[DFT-r2SCAN] Ta at the (310)[001] Σ5 STGB of bcc Mo, 1.27 solute atoms per nm² (remark: this method missed its lab check; the solute's site lies off the boundary plane): lowest segregation energy E_seg,min with respect to the most stable solute site in bulk Mo (negative if bound) = 0.03 eV
[rev-vdW-DF2] the reaction Ta(CH3)3Cl2* + H* → Ta(CH3)2Cl2* + CH4* on Si-terminated TaSi2(10-12): dTS(Ta-C), breaking bond = 2.49 angstrom, TS C···H distance (bond formation) = 1.61 angstrom, magnitude of the TS imaginary frequency with the slab atoms held fixed = 854 cm-1, q_Bader(ads) at the TS = -0.96 e, ΔZPE‡ (forward) = -0.03 eV
[transition-state theory on ωB97M-V//r2SCAN+rVV10] α-cristobalite SiO2(101) with 4.9 Si-H per nm², reaction Si-H* + BuSH → Si-SBu* + H2 (BuSH = butanethiol), 1.63 nm² cell, gas at 10 Pa (remark: r2SCAN+rVV10 missed its lab check on sticking probabilities): activation energy of the reaction from the adsorbed state, from the local Arrhenius slope at 250 °C = 2.17 eV, common logarithm of the forward reaction rate coefficient (per second, from the adsorbed state) at 250 °C = -9.2, log10 kr (reverse reaction, kr in s⁻¹) at 250 °C = -16.2, log10 of the reactive sticking coefficient at 250 °C = -22.4
[HSE06 on r2SCAN geometries] Ga-doped 4H-SiC (P6₃mc, 1.0×10²¹ cm⁻³, 2.08% of C sites substituted), periodic array of neutral dopants, site beside 4 Si (hexagonal), at the undoped r2SCAN lattice, site symmetry 3m, no spin-orbit coupling (remark: not checked against measurements; another form is close in energy, and other methods may prefer it): doping-induced conduction band edge shift (aligned at the host cores) = 0.004 eV, unfolded spectral weight of the conduction band minimum = 97 %, atom-projected weight of Ga at the conduction band edge EC = 2.3 %, exchange splitting of the conduction band minimum (minority minus majority spin) = 0.010 eV
[r2SCAN+rVV10] unsupported 8-cation-layer (001) slab cleaved from ferroelectric o-HfO₂ (Pca21), polar axis c, in-plane lattice relaxed, with areas as cut, bare, faces named by its polarization as cut (remark: not checked against measurements): polymorph energy of the bulk from which the slab was cut, measured from the monoclinic (P21/c) bulk = 44.8 meV per cation
[PBE0-D3(BJ)] gaseous [BCl2(OH)]2: total dipole moment = 1.99 D, HOMO level = -9.15 eV, calculated frontier orbital energy gap = 8.19 eV, zero-point correction = 116.9 kJ mol⁻¹, standard absolute molar entropy, 298 K = 441 J/(mol K), wavenumber of the strongest IR-active mode in the harmonic approximation = 3650 cm-1
[r2SCAN + transition-state theory] low-density a-InGaZnO₄ containing one V_O, ρ = 5.53 g cm⁻³, mean over samples (remark: a learned potential made the glass; not checked against measurements): base-10 logarithm of the defect diffusivity in cm²/s at 100 °C in the +2 charge state = -20.4, base-10 logarithm of the defect diffusivity in cm²/s at 200 °C in the +2 charge state = -16.4, base-10 logarithm of the defect diffusivity in cm²/s at 300 °C in the +2 charge state = -13.9, base-10 logarithm of the defect diffusivity in cm²/s at 400 °C in the +2 charge state = -12.1
[B2GP-PLYP-D3(BJ)//ωB97X-D3(BJ)] the gas-phase dissociative ionization e⁻ + Ge(OH)(hfac) → Ge(OH) + hfac⁺ (rearranged) + 2 e⁻, hfac: hexafluoroacetylacetonato (remark: not checked against measurements): thermochemical threshold at 0 K = 14.38 eV
[DFT-PBEsol] bare Ru(0001) surface, band of the symmetric Ru-N stretch of NH2 bonded to two Ru (mixed with the skeletal bend at Ru bonded to N and 9 Ru; one mode per cell) at the reacting site after the step NH3 → NH2* + H* (NH3 dissociates at a bond to H), 1.0 nm² cell (remark: the product may have lower forms): average bond length for the stretching mode = 2.085 angstrom
[ωB97M-V/SMD//B3LYP-D4] H₃PO₄-induced splitting of Si(NH₂)₃-NHCH₃ (SiCN model cluster) at its Si–N bond under aqueous conditions, 3 further explicit waters, etchant at 1 mol/L, associative path (remark: this method missed its lab check): Gibbs energy of the third reaction intermediate (adduct) minus the summed Gibbs energies of the individual reactants at 25 °C = -85.7 kJ mol⁻¹, fourth transition-state free energy with respect to infinitely separated reactants (silicon–nitrogen bond cleavage, 25 °C) = -44.1 kJ mol⁻¹, ΔG of the product complex vs. separated reactants (25 °C) = -145.0 kJ mol⁻¹
[DFT (LDA)] wurtzite AlN co-doped with Ca (16.7% of cation sites) and Si (16.7% of cation sites), (0001) film at 0% biaxial strain, one quasi-random Al32Ca8Si8N48 cell (remark: not checked against measurements): longitudinal acoustic velocity along c (open circuit) = 9.69 km/s
[r2SCAN+rVV10] H-adsorbed TiN(100) (θ = 11.2 H/nm², initially adsorbate-free surface), removal of one surface atom as TiH(g), 0.71 nm² cell (remark: not checked against measurements; a rebuilt layer, which a real surface needn't reach; an upper bound): energy of removal at the most favourable site found, using surface ligands where any are needed = 7.50 eV
[harmonic transition-state theory on RPBE//rev-vdW-DF2] the reaction Rh(PF3)4* → Rh(PF3)3* + PF3* on Rh(111): lg(k_fwd/s⁻¹) at 200 °C = 12.0, lg(k_fwd/s⁻¹) at 300 °C = 12.1, lg(k_fwd/s⁻¹) at 400 °C = 12.2
[rev-vdW-DF2] HI adsorbed on the silicon-terminated (112) face of tetragonal MoSi₂ already covered with 14.5 oxygen atoms per square nanometer, 1.24 nm² cell (remark: the surface itself rearranges; the layer has a lower arrangement that the search missed; may include a further rebuilding of the surface): d_min(I–Si), adsorbate I to surface Si = 2.86 angstrom, r(I–H) within the adsorbate = 1.64 angstrom
[a collision-limit estimate on PBE0-D3(BJ)] the gas-phase reaction [Ti(CF3)4]2 → 2 Ti(CF3)4 (remark: not checked against measurements; the functionals disagree widely; a species has a lower, rearranged form): maximum possible log10 k∞ at 200 °C, k∞ in s⁻¹ = 11.3
[HISS + one-dimensional multiphonon theory with HSE06 coupling] β-silicon nitride, Pt_Si, net spin 0 μB at charge -2 and 1 μB at charge -3 (remark: the spin is unsure; the repulsion is overstated; depends on where the coupling is taken; such values missed their lab check badly, and real capture can be far faster): electron-capture cross section of the -2 charge state at 300 K, direct multiphonon process = 1.6e-24 cm²
[DFT-r2SCAN] polar orthorhombic (Pca21) Hf0.5Zr0.5O2 with La on 6.25% of the cation sites and compensating vacancies on 1.56% of the O sites, clamped to the polar phase's (111) plane at +2% biaxial strain, in its own lowest orientation, one quasi-random Hf15Zr15La2O63 cell (remark: not checked against measurements): relative energy (polar Pca2_1 film = 0) = 0.0 meV per formula unit
[ωB97M-V//ωB97X-D3(BJ)] VOCl₃⁻(g) → VCl₃(g) + O⁻(g) (remark: not checked against measurements; unsure, as CCSD(T) disagrees): energy of dissociation at 0 K = 7.39 eV
[r2SCAN-D4//PBE0-D3(BJ)] gas-phase reaction Ir(Me-amd)(C2H4)2 + NH3 → Ir(NH2)(C2H4)2 + HMe-amd, Me-amd: N,N'-dimethylacetamidinato (remark: not checked against measurements; the saddle lies below the separated products; the reactants first form a complex; the barrier from the reactants' complex may be much higher): enthalpy of activation at 298 K (one step, relative to separated reactants) = -20.7 kJ mol⁻¹
[LAK on r2SCAN geometries] amorphous indium gallium zinc oxide with an atomic ratio of In:Ga:Zn = 1:3:6, O atom (neighbours Zn at 1.94 Å (which has 3 O), Zn at 1.97 Å (4 O), Zn at 2.00 Å (4 O), Zn at 2.12 Å (5 O); 3.02 Å from the defect) at an O vacancy (charge +1; the missing O was bonded to 1 In, 1 Ga and 2 Zn; nearest metals Zn at 1.8 Å, Zn at 1.9 Å, Ga at 2.3 Å, In at 2.5 Å and Zn at 2.8 Å) (remark: not checked against measurements; a learned potential made the glass; this form is never the stable one in HSE06): Fermi contact coupling A_iso of ¹⁷O = -48.8 MHz, principal value of A(¹⁷O) with the smallest magnitude = -39.3 MHz, ¹⁷O hyperfine coupling Ayy (intermediate-magnitude principal value) = -39.4 MHz, principal ¹⁷O hyperfine coupling constant of largest magnitude = -67.8 MHz
[DFT-HSE06] naldrettite (Pd₂Sb), r2SCAN structure, axes a < c < b: G/A (ballistic) across (111) = 0.263 ×10¹⁵ S/m²
[HSE06 (partly with r2SCAN force constants) + T-matrix and Boltzmann transport] c-boron phosphide, Co_B, charge +1, 1 unpaired electron, no free-carrier scattering, 1e20 defects/cm³, 300 K, relaxation-time approximation (remark: the same calculation in r2SCAN missed its lab check on dopants that give free carriers; leaves out scattering by the defect's spin or reorientation; rough, as its spin state depends on the k-points): cut-off frequency below which phonon modes account for 50% of the lattice heat conduction = 7.0 THz, phonon mean-free-path threshold below which 50% of heat conduction occurs = 53 nm
[r2SCAN+rVV10] Ce-doped polar orthorhombic HfO₂ (Pca2₁) with Ce on 6.25% of cation sites, (001) film at -3% biaxial strain, one quasi-random Hf30Ce2O64 cell: volume per cation site = 32.30 Å3, average anion off-centring along the polar direction, relative to the fluorite sites = 0.297 angstrom, in-plane film stress, averaged over the two in-plane directions (tensile > 0) = -15.7 GPa
[optB88-vdW//rev-vdW-DF2] Si2H6 adsorbed on Si-terminated C54-TiSi2(111) precovered with 10.3 Cl per nm², 1.36 nm² cell (remark: the same calculation in rev-vdW-DF2 missed its lab check on clean surfaces; the surface itself rearranges; the layer rearranges into a lower form than its reference; an adsorbed state may be short-lived; it may split as it lands; the layer has a lower arrangement that the search missed; may include a further rebuilding of the surface): adsorption energy E_ads (negative = bound) = -0.41 eV